Computed values

Q: What does r2SCAN meta-GGA give for MoTl2KF6 in Fm-3m?
A: The ΔEf is -2.4 eV per atom.

Task: estimate the r²SCAN+D4 result for C3PO3N3 in R3m.
Answer: average volume per atom 16 Å³/atom